Computed values

[PET-OMAD-S (machine-learned potential)] Sr4Cl7F (space group P-43m) (remark: doubtful: the cell and its end members may not have kept one structure): energy of mixing ΔE_mix (reference states: SrF2 and SrCl2, both in space group Fm-3m) = 59.79 meV per atom